DFT results

When a complex of a Lu atom occupying a Hf lattice site and a Lu atom occupying a Hf lattice site (LuHf–LuHf) in monoclinic HfO2 (spin-polarized, total moment 0 μB at charge state 0 and 1 μB at charge state -1, not the lowest-energy structure but a metastable one at charge state -1) is calculated with HISS (remark: one charge is never the lowest (negative U); this method missed its lab check), the (0/−) charge transition level above the VBM is 1.99 eV and the (0/−) charge transition level below the CBM is 4.58 eV.